{"formula": "WSi2", "sg": "I4/mmm", "case": "interstitial Si", "xc": "r²SCAN", "remark": "not checked against measurements", "migration volume (in the basal plane) [Å³]": 1.1, "Vineyard attempt frequency (in the basal plane) [THz]": 2.4, "magnitude of the saddle's imaginary frequency (in the basal plane) [THz]": 2.9}